Simulation summary

crystal, symmetry, functional, remark, total magnetic moment per atom [μB/atom]
B2O7Si2, "Pmn21, no. 31", DFT-r2SCAN, -, 0.0
ytterbium magnesium niobium oxide YbMg2Nb6O11, "P-3m1, no. 164", DFT-r2SCAN, the magnetic order is undecided, 0.0
CN2Si2Zn, "I-4m2, no. 119", DFT-r2SCAN, -, 0.0
magnesium aluminum titanium nitride Mg2AlTi9N12, "R3m, no. 160", DFT-r2SCAN, -, 0.0